DFT results

hexagonal GaN, indium atom occupying a gallium lattice site adjacent to a manganese atom occupying a gallium lattice site (InGa–MnGa), charge +1, spin 3/2, about C1 symmetry, nucleus: Ga with 4 N at 1.93 to 1.97 Å, 3.21 Å from the atom with the most spin | PBEsol on HSE06 geometries | quadrupole coupling eQVzz/h of ⁶⁹Ga: 11.5 MHz | net spin on the atom (in its Voronoi cell): 0.015 electrons